Simulation summary

Compound; Symmetry; Case; lab value; Method; Remark; Result
CuIn; R-3m; -; -; DFT (PBEsol); -; "mass per unit volume 8.535 g/cc; mean NN distance 2.743 angstrom; a-axis lattice constant 3.107 angstrom; lattice constant c 12.45 angstrom; shortest distance between copper and a neighbouring atom 2.743 angstrom"
Li6In5Al; #156; external pressure of 5 GPa; -; DFT-LDA; -; volume per atom 16.5 Å³ per atom
LaYAl2O6; #164; -; -; HSE06@PBE; -; calculated bandgap energy 5.33 eV
wurtzite BeTe; P63mc; +1.5% uniaxial strain along [11-20]; unstrained BeTe (F-43m): smallest direct gap 4.1 eV (298 K); GW (G₀W₀@PBE); -; calculated lowest direct band-gap energy E_dir 3.675 eV
CrVP2; #44; -; -; MACE-MPA-0 (machine-learned potential); -; heat of formation -0.62 eV/atom
CuBiOTe; P4/nmm; -1% biaxial strain in the (001) plane; -; DFT (r2SCAN); -; out-of-plane strain normal to (001) 1.083 %
Ni6GeSi; P4/mmm; -2% biaxial strain in the (001) plane; -; DFT-LDA; doubtful: the average over energy may be far from the value at the Fermi level itself, and can even change the other way; DOS within ~0.2 eV of EF 0.443 states/eV per atom
BaSrHf2O6; #123; under biaxial strain of +1.5% in the (001) plane; -; HSE06@PBE; -; calculated lowest direct band-gap energy E_dir 5.605 eV